DFT results

CSe2 (space group Pbcn), at 3 GPa by rVV10 → enthalpy relative to the P42/mnm phase -23.01 meV per atom